c-Si, Ge at a substitutional site next to a C interstitial, charge +1, spin 1/2, about Cs symmetry, nucleus: Si with 1 C at 1.77 Å and 2 Si at 2.29 Å, 1.77 Å from the atom with the most spin
functional: PBEsol on HSE06 geometries
remark: sensitive to the k-mesh
∫(ρ↑ − ρ↓) dV over the atom's Voronoi cell: 0.007 electrons

monoclinic HfO2 (space group P21/c), Mo on Hf's site, charge 0, spin 1, about C1 symmetry, nucleus: Hf with 7 O at 2.05 to 2.25 Å, 3.42 Å from the atom with the most spin
functional: DD-PBE0 on HSE06 geometries
∫(ρ↑ − ρ↓) dV over the atom's Voronoi cell: 0.003 electrons

β-Si3N4 (space group P63/m), P on N's site, charge +1, spin 1/2, on the N site with 3 Si at a mean 1.73 Å, about C3h symmetry, nucleus: Si with 4 N at 1.73 to 1.76 Å, 3.38 Å from the atom with the most spin, mean of 6 alike
functional: r2SCAN on HSE06 geometries
remark: this charge is never the stable one
∫(ρ↑ − ρ↓) dV over the atom's Voronoi cell: 0.000 electrons

zinc-blende SiGe (space group F-43m), P on Ge's site next to a vacancy of Si, an ordered alloy, charge 0, spin 1/2, about Cs symmetry, nucleus: P with 3 Si at 2.30 Å, part of the defect, 3.86 Å from the atom with the most spin
functional: DD-PBE0 on HSE06 geometries
∫(ρ↑ − ρ↓) dV over the atom's Voronoi cell: 0.010 electrons

HfSiO4 (space group I41/amd), N on O's site next to a vacancy of O, charge 0, spin 1/2, about Cs symmetry, nucleus: Si with 4 O at 1.63 to 1.65 Å, 5.5 Å from the atom with the most spin
functional: HSE
remark: this charge is never the stable one
∫(ρ↑ − ρ↓) dV over the atom's Voronoi cell: 0.003 electrons
s-orbital spin population in the atom's PAW sphere: 0.001 electrons
integrated p spin density inside the atomic PAW sphere: 0.001 electrons
d-orbital spin population in the atom's PAW sphere: 0.001 electrons

h-BN (space group P63/mmc), C on N's site, at the measured lattice, charge 0, spin 1/2, about D3h symmetry, nucleus: C with 3 B at 1.51 Å, part of the defect and with the most spin
functional: r2SCAN on HSE06 geometries
∫(ρ↑ − ρ↓) dV over the atom's Voronoi cell: 0.599 electrons

α-quartz SiO2 (space group P3221), Ge on Si's site next to a vacancy of O, charge +1, spin 1/2, about C1 symmetry, nucleus: Si with 4 O at 1.61 to 1.62 Å, 3.11 Å from the atom with the most spin
functional: PBEsol on HSE06 geometries
remark: this charge is never the stable one
∫(ρ↑ − ρ↓) dV over the atom's Voronoi cell: 0.010 electrons

4H-SiC, B at the C position next to O at the C position, 4H polytype, charge 0, spin 1/2, on the hexagonal site of C and the quasi-cubic site of C, about Cs symmetry, nucleus: C with 4 Si at 1.87 to 1.89 Å, 4.62 Å from the atom with the most spin
functional: r2SCAN on HSE06 geometries
∫(ρ↑ − ρ↓) dV over the atom's Voronoi cell: 0.018 electrons

rutile GeO2 (space group P4_2/mnm, #136), Cu at the Ge position, charge -1, spin 1, about D2h symmetry, nucleus: Cu with 6 O at 1.94 to 1.96 Å, part of the defect and with the most spin
functional: DD-PBE0 on HSE06 geometries
∫(ρ↑ − ρ↓) dV over the atom's Voronoi cell: 1.145 electrons

monoclinic hafnium zirconium oxide (HfZrO4) (space group Pc, #7), F at the O position next to a vacant O site, polar orthorhombic phase, Hf and Zr in alternate (001) planes, charge 0, spin 1/2, on the O site with 2 Hf and 1 Zr at a mean 2.11 Å and the O site with 2 Hf and 2 Zr at a mean 2.19 Å, about C1 symmetry, nucleus: Zr with 7 O at 2.03 to 2.30 Å, 3.56 Å from the atom with the most spin
functional: DD-PBE0 on HSE06 geometries
∫(ρ↑ − ρ↓) dV over the atom's Voronoi cell: 0.006 electrons

zinc-blende GaAs (space group F-43m), Cl on As's site, charge +1, spin 1/2, about C3v symmetry, nucleus: Ga with 4 As at 2.45 Å, 4.0 Å from the atom with the most spin, mean of 3 alike
functional: r2SCAN on HSE06 geometries
remark: this charge is never the stable one
∫(ρ↑ − ρ↓) dV over the atom's Voronoi cell: 0.029 electrons

sinoite (Si2N2O), N antisite on the O site next to a vacant O site, charge +2, spin 1/2, about Cs symmetry, nucleus: Si with 1 O at 1.62 Å and 3 N at 1.71 to 1.73 Å, 3.88 Å from the atom with the most spin, mean of 2 alike
functional: HSE
∫(ρ↑ − ρ↓) dV over the atom's Voronoi cell: 0.000 electrons